Calculated properties

## CH<sub>3</sub>C(O)C(CH)CH<sub>2</sub> on the (10-11) surface of ruthenium
rev-vdW-DF2 results
shortest adsorbate-to-substrate C–Ru bond distance: 2.08 angstrom
shortest adsorbate-to-substrate O–Ru bond distance: 2.12 angstrom
longest carbon-carbon bond length in the adsorbate: 1.51 angstrom
length of the C–O bond in the adsorbed state: 1.40 angstrom